Simulation summary

| Compound | Symmetry | Method | Result |
|---|---|---|---|
| KTiCl3 | P1 | r2SCAN+U+rVV10 shifted to the HSE06 gap | refractive index extrapolated to infinite wavelength 1.74; high-frequency dielectric constant 3.03; real refractive index (589 nm) 1.78; birefringence in the long-wavelength limit 0.091; optical anisotropy Δn (589 nm) 0.122; lowest photon energy with direct absorption coefficient α_dir ≥ 1 μm⁻¹ 2.61 eV |
| Ca₂La₃Sb₃O₁₄ | R3̄m | r2SCAN shifted to the HSE06 gap | refractive index extrapolated to infinite wavelength 1.93; high-frequency dielectric constant 3.73; real refractive index (589 nm) 1.96; birefringence in the long-wavelength limit 0.013; optical anisotropy Δn (589 nm) 0.015; Abbe number 39 |
| CsCdNpSe₃ | Cmcm | r2SCAN+rVV10 shifted to the HSE06 gap | refractive index extrapolated to infinite wavelength 2.33; high-frequency dielectric constant 5.45; real refractive index (589 nm) 2.66; birefringence in the long-wavelength limit 0.236; optical anisotropy Δn (589 nm) 0.720; lowest photon energy with direct absorption coefficient α_dir ≥ 1 μm⁻¹ 2.14 eV |
| N2TeSe2 | C2/m | r2SCAN+rVV10 shifted to the HSE06 gap | refractive index extrapolated to infinite wavelength 3.49; high-frequency dielectric constant 12.2; real refractive index (589 nm) 4.62; birefringence in the long-wavelength limit 0.799; optical anisotropy Δn (589 nm) 1.713; lowest photon energy with direct absorption coefficient α_dir ≥ 1 μm⁻¹ 1.50 eV |
| Na₂CeMgSe₄ | P2/m | r2SCAN+rVV10 shifted to the HSE06 gap | refractive index extrapolated to infinite wavelength 2.50; high-frequency dielectric constant 6.26; real refractive index (589 nm) 3.16; birefringence in the long-wavelength limit 0.261; optical anisotropy Δn (589 nm) 0.686; lowest photon energy with direct absorption coefficient α_dir ≥ 1 μm⁻¹ 2.00 eV |
| Ni2GaSbO6 | R3 | r2SCAN+U shifted to the HSE06 gap | refractive index extrapolated to infinite wavelength 2.03; high-frequency dielectric constant 4.11; real refractive index (589 nm) 2.08; birefringence in the long-wavelength limit 0.017; optical anisotropy Δn (589 nm) 0.017; Abbe number 29 |
| ordered InAs₀.₅P₀.₅ | I4̄2d | r2SCAN+rVV10 shifted to the HSE06 gap | refractive index extrapolated to infinite wavelength 3.21; high-frequency dielectric constant 10.3; real refractive index (589 nm) 3.60; birefringence in the long-wavelength limit 0.001; optical anisotropy Δn (589 nm) 0.000; lowest photon energy with direct absorption coefficient α_dir ≥ 1 μm⁻¹ 0.97 eV |
| CsKZnCl₄ | P2₁/m | r2SCAN+rVV10 shifted to the HSE06 gap | refractive index extrapolated to infinite wavelength 1.65; high-frequency dielectric constant 2.73; real refractive index (589 nm) 1.67; birefringence in the long-wavelength limit 0.013; optical anisotropy Δn (589 nm) 0.014; Abbe number 48 |
| KNa₂CrH₆ | P2₁/c | r2SCAN shifted to the HSE06 gap | refractive index extrapolated to infinite wavelength 1.74; high-frequency dielectric constant 3.04; real refractive index (589 nm) 1.79; birefringence in the long-wavelength limit 0.002; optical anisotropy Δn (589 nm) 0.002; Abbe number 21 |
| BiNiB₃O₇ | Aem2 | r2SCAN+U shifted to the HSE06 gap | refractive index extrapolated to infinite wavelength 1.97; high-frequency dielectric constant 3.89; real refractive index (589 nm) 2.01; birefringence in the long-wavelength limit 0.034; optical anisotropy Δn (589 nm) 0.039; Abbe number 37 |
| C₁₉H₁₁Br₂NO | P1̄ | r2SCAN+rVV10 shifted to the HSE06 gap | refractive index extrapolated to infinite wavelength 1.90; high-frequency dielectric constant 3.63; real refractive index (589 nm) 1.98; birefringence in the long-wavelength limit 0.436; optical anisotropy Δn (589 nm) 0.512; Abbe number 14 |
| lithium hexafluoroantimonate(V) | R3̄ | r2SCAN shifted to the HSE06 gap | refractive index extrapolated to infinite wavelength 1.43; high-frequency dielectric constant 2.04; real refractive index (589 nm) 1.43; birefringence in the long-wavelength limit 0.001; optical anisotropy Δn (589 nm) 0.001; Abbe number 90 |